Simulation summary

Formula; Case; Method; Remark; Result
the reaction Ru(EtCp)(dmpd)* → Ru(cyclo[C(CHCH3)CHCHCHCH])(dmpd)* + H* on Ru(0001) precovered with 5.0 H per nm²; 1.59 nm² cell, dmpd: 2,4-dimethylpentadienyl; RPBE//rev-vdW-DF2; "the search may have missed a lower arrangement of the layer; the reactant is unbound in this method, so this means little"; intrinsic activation energy of the surface step, from the adsorbed reactant 0.69 eV
the reaction SiCl* → Cl* + Si* on Mo(321); -; rev-vdW-DF2; "this method missed its lab check; the saddle is mainly another motion than the bond's breaking"; intrinsic activation energy of the surface step, from the adsorbed reactant 0.01 eV
C–Si bond scission of adsorbed SiC to C* and Si* on Rh(211); -; optB88-vdW//rev-vdW-DF2; the same calculation in rev-vdW-DF2 missed its lab check; intrinsic activation energy of the surface step, from the adsorbed reactant 0.44 eV
dissociation of adsorbed O2 into 2 adsorbed O atoms on Ir(111); -; rev-vdW-DF2; this method missed its lab check; "intrinsic activation energy of the surface step, from the adsorbed reactant 0.13 eV; ETS relative to the gas-phase reactant -1.46 eV"